Calculated properties

reaction Ru(dmbd)(CO)3* → Ru(dmbd)(CO)2* + CO* on Ru(0001) precovered with 1.3 dmbd per nm², 1.59 nm² cell, dmbd: 2,3-dimethylbutadiene / RPBE//rev-vdW-DF2 (remark: a ligand is bound by another atom than usual; the top lies below the separated reactants or products) / reaction barrier measured from the adsorbed reactant -0.02 eV